Q: What does unimolecular rate theory on ωB97M(2)//PBE0-D3(BJ) give for gaseous Ni(CH2CHCH2)Cp (N2 bath gas at 100 Pa, reactant at 10 Pa) (remark: the same calculation in ωB97M-V missed its lab check on main-group rates; the fastest channel needs a change of spin, so may be far slower)?
A: The log10 of an upper bound on the total one-step unimolecular decomposition rate in s⁻¹ (100 °C) is -33.8, the log10 of an upper bound on the total one-step unimolecular decomposition rate in s⁻¹ (200 °C) is -22.4, the log10 of an upper bound on the total one-step unimolecular decomposition rate in s⁻¹ (300 °C) is -14.9 and the log10 of an upper bound on the total one-step unimolecular decomposition rate in s⁻¹ (400 °C) is -9.7.